Calculations on hexagonal LiZnSb in P63mc with r2SCAN+D3(BJ) yield a computed VBM–CBM gap of 0.82 eV.
With DFT-PBEsol, we obtain for Hf$_{2}$Ti$_{2}$CN in Cmmm, #65 (remark: without LO-TO splitting) a highest-frequency Γ mode without LO–TO splitting of 657 cm^-1.
With DFT (r2SCAN), we obtain for PtPdSi in F-43m a cell length a of 5.694 Å, a ρ$_{calc}$ of 11.86 g/cm³ and a mean nearest-neighbour distance of 2.466 Å.
Calculations on Sr$_{2}$AuAs in Fm$\bar{3}$m, #225 with PET-OMAD-S (machine-learned potential) (remark: without LO-TO splitting) yield a highest-frequency Γ mode without LO–TO splitting of 127 cm^-1.
With DFT-PBEsol, we obtain for SrAgCu$_{2}$ in R$\bar{3}$m, #166 (remark: without LO-TO splitting) a highest-frequency Γ mode without LO–TO splitting of 211 cm^-1.
With DD-r2SCANH, we obtain for InAlGa2Sb4 in Amm2 a computed VBM–CBM gap of 0.76 eV.
Calculations on YTlSe2 in P63/mmc with DFT-PBEsol (remark: without LO-TO splitting) yield a highest-frequency Γ mode without LO–TO splitting of 225 cm^-1.
Calculations on C11b TaNi$_{2}$ with DFT-PBEsol yield a N(E) within ~0.4 eV of E$_{F}$ of 0.483 states/eV per atom and an ω$_{max}$(Γ) of the simulation cell of 256.9 cm^-1.